When an O atom (bonded to 3 In; 3.18 Å from the defect) at an O vacancy (charge +2; the missing O was bonded to 3 In and 1 Zn; nearest metals Zn at 2.1 Å, In at 2.4 Å, In at 2.7 Å, In at 2.8 Å and Ga at 3.2 Å) in amorphous In-Ga-Zn oxide (In:Ga:Zn = 4:1:1) is calculated with HSE06 on r2SCAN geometries (remark: such values missed their lab check; a learned potential made the glass; includes a lasting rearrangement of the glass), the quadrupole coupling C_Q of ¹⁷O is 6.24 MHz.
We ran r2SCAN+rVV10 with PBEsol's Born charges and ε∞ on perovskite-structured BaTiO$_{3}$ ((110) film at -2% biaxial strain, space group Amm2, pseudocubic axes a ≤ b, single domain at 0 K and fixed strain) (remark: this method missed its lab check; the cell is polar, so this may be a frozen ferroelectric's response; r2SCAN+rVV10 missed a lab check of how strain shifts anatase's soft mode) and found that its polarization induced by 1 MV/cm (normal to the film, in the softer sense) is 3.18 μC/cm² and its energy density stored at 1 MV/cm (normal to the film, in the softer sense) is 1.62 J/cm³.
We ran RPBE + transition-state theory with r2SCAN vibrations on the Ta adatom on Si-terminated C40 TaSi2(10-10) (top atoms shifted to the lowest form found in the cut's own cell) (remark: the same calculation in r2SCAN missed its lab check on pure metals' adatoms; its lowest form is Ta on Si's site plus Si adatom; a lower path may exist; this form of the face wouldn't be stable in equilibrium) and found that its log10 of the defect's own diffusion coefficient in cm²/s at 300 °C (across [010]) is -19.5, its log10 of the surface mass-transport diffusivity δD in cm³/s at 100 °C (across [010], stoichiometric crystal) is -57.5, its log10 of the surface mass-transport diffusivity δD in cm³/s at 300 °C (across [010], stoichiometric crystal) is -40.7 and its log10 of the surface mass-transport diffusivity δD in cm³/s at 400 °C (across [010], stoichiometric crystal) is -36.0.
When a C atom (in C6H15O3Si; bonded to 2 H, O and C; C-O 1.44 Å, C-C 1.51 Å; one of 2 alike) of reacted Si(OEt)4 (split into C6H15O3Si (on W) and C2H5O (on W)) on bare W(110) (coverage 0.88 per nm²) is calculated with r2SCAN on r2SCAN+rVV10 geometries (remark: other products may be lower), the Bader charge of C (ground state) is 0.45 e, the Bader charge of C (with the core hole, counting its charge) is -0.60 e and the adsorbate's gain of Bader electrons with the core hole (which overstates the charge transfer) is 0.54.
We ran rev-vdW-DF2 on the fragmentation of adsorbed SiH$_{2}$Cl$_{2}$ into adsorbed SiHCl$_{2}$ and one hydrogen adatom on the Si-terminated (111) face of C54 TiSi$_{2}$ precovered with bromine at an areal density of 8.8 atoms/nm² (slab area 1.36 × 10⁻¹⁴ cm² per cell) (remark: not checked against measurements; the surface itself rearranges; the layer rearranges into a lower form than its reference; the layer rearranges into a higher form than its reference, and a lower one may exist; an adsorbed state may be short-lived; the layer has a lower arrangement that the search missed; the search may have missed a lower arrangement of the layer; may include a further rebuilding of the surface; the layer is metastable) and found that its reaction energy (each species adsorbed separately) is 0.34 eV.
When iPrOH adsorbed on bare NiAl(110) (molecular adsorbate, areal density 1.08 nm⁻²) is calculated with r2SCAN+rVV10, the shortest bond from adsorbate O to surface Al is 1.98 Å, the largest change in C-O bond length on adsorption is 0.050 Å and the largest change in C-C bond length on adsorption is -0.012 Å.
When the gas-phase dissociative electron attachment e⁻ + TaFCl → TaCl + F⁻ is calculated with B2GP-PLYP-D3(BJ)//ωB97X-D3(BJ) (remark: not checked against measurements; includes a large, rough spin-orbit shift; a ground state's spin is unsure; spin-contaminated), the thermochemical threshold energy at 0 K is 3.31 eV.
We ran r2SCAN+rVV10 on a freestanding (111)-oriented monoclinic HfO$_{2}$ (P21/c) thin film with a thickness of 5 cation layers (49 Å² surface cell, 3 NH$_{3}$ added to each of the top and bottom faces) (remark: not checked against measurements) and found that its mean cation Bader charge in cation layer 1 (counted from the surface, mean of both faces) is 2.62 e, its mean cation Bader charge in cation layer 2 (counted from the surface, mean of both faces) is 2.65 e and its mean cation Bader charge in cation layer 3 (counted from the surface, mean of both faces) is 2.65 e.
We ran HSE06 on r2SCAN geometries on an O atom (bonded to 1 In, 1 Ga and 1 Zn; 2.98 Å from the defect) at an O vacancy holding one H (charge +1; as H on metal; the missing O was bonded to 1 In and 3 Zn; nearest metals Zn at 1.9 Å, In at 1.9 Å, Zn at 2.0 Å, Zn at 3.1 Å and Zn at 3.2 Å) in amorphous InGaZnO4 of low density (4.75 g/cm³) (remark: such values missed their lab check; a learned potential made the glass) and found that its quadrupole coupling C_Q of ¹⁷O is 4.75 MHz.
We ran RPBE//r2SCAN+rVV10 on the removal of one surface atom as PdCl2(g) on Cl-adsorbed Pd(110) (θ = 4.7 Cl/nm², initially adsorbate-free surface) (periodic surface cell, 0.86 nm² in area) (remark: not checked against measurements; an upper bound; its electronic state is in doubt; r2SCAN+rVV10's magnetism here may be an artefact) and found that its removal energy (at the easiest site found, with any ligands taken from the surface) is 3.23 eV.
When orthorhombic NPV$_{3}$ in #63 is calculated with r2SCAN + Boltzmann transport (remark: this method missed its lab check; the mean free path is too short for Boltzmann transport to be reliable), the phonon-limited resistivity at 673 K (along a) is 152 μΩ cm, the phonon-limited resistivity at 673 K (along b) is 240 μΩ cm, the phonon-limited resistivity at 673 K (along c) is 121 μΩ cm and the phonon-limited resistivity at 673 K (averaged over directions) is 158 μΩ cm.
We ran r2SCAN+rVV10 on the reaction Si-N + HF → Si-F + H-N of one molecule with one Si-N bond in a-Si$_{4}$O$_{5}$N$_{2}$ (at one 1.71 Å bond picked as typical, with the attacked Si bonded to 1 O and 3 N, and the leaving N to 3 Si at angles of 113° and 119° to the bond, with the molecule beside it, before it reacts) (remark: a learned potential made the glass) and found that its Bader charge of the attacked Si is 3.13 e, its Bader charge of the leaving N is -2.32 e, its Bader charge of the molecule's F is -0.80 e and its Bader charge of the transferred H is 0.76 e.
When AlF* + * → Al* + F* on Mo(110), with * a surface site is calculated with r2SCAN+rVV10//rev-vdW-DF2 (remark: this method puts whole depositions too far uphill), the reaction energy (each species adsorbed separately) is 0.62 eV.
We ran DFT (r2SCAN) on an In atom (bonded to 5 O; to 6 O without the defect; 2.56 Å from the defect) at an O vacancy (charge 0; the missing O was bonded to 4 In; nearest metals In at 1.9 Å, In at 2.2 Å, In at 2.6 Å, In at 2.7 Å and Zn at 3.2 Å) in amorphous indium gallium zinc oxide with an atomic ratio of In:Ga:Zn = 2:1:1 (remark: not checked against measurements; a learned potential made the glass; with the core hole its sign may differ) and found that its initial-state In 1s binding-energy shift (relative to its element's mean in the defect-free film) is 0.07 eV and its initial-state In 1s binding-energy shift (relative to the same atom without the defect) is 0.25 eV.
We ran scalar-relativistic LDA on an isolated pair of neutral Ba and Pb atoms (lowest electronic state found, head-on collision, by centre-of-mass energy) (remark: not checked against measurements; lacks spin-orbit coupling, which matters here) and found that its distance of closest approach (at 1 eV) is 2.312 Å, its distance of closest approach (at 3 eV) is 2.170 Å, its distance of closest approach (at 10 eV) is 1.932 Å, its distance of closest approach (at 30 eV) is 1.657 Å and its distance of closest approach (at 100 eV) is 1.331 Å.
We ran PBEsol ΔSCF on r2SCAN+rVV10 geometries on a surface Co atom (bonded to 7 Si, and to Si of the adsorbate; 0.5 Å below the adsorbate-free surface's top heavy atom) beside reacted SiH3(NEt2) (split into C4H12NSi (on Co and Si) and H (on Co and Si)) on adsorbate-free (111) surface of CoSi$_{2}$ with Si/Co/Si as its top three atomic layers (0.91 nm⁻² coverage) (remark: its lab check passed, but had no case like this; other products may be lower) and found that its core-level Co 2p3/2 binding-energy shift (relative to the substrate's own line) is 0.19 eV.